DFT results

AgSn (P4/nmm) by hybrid DFT (HSE06) => density of states N(E) averaged over approximately EF ± 0.2 eV 0.331 states/eV per atom
CaN2Sn (I-42d) by hybrid DFT (HSE06) => electron effective mass 0.26 mₑ